DFT results

Mn$_6$FeGaSi$_2$ (I4/m, no. 87)
functional: r2SCAN meta-GGA
E$_f$: -0.21 eV per atom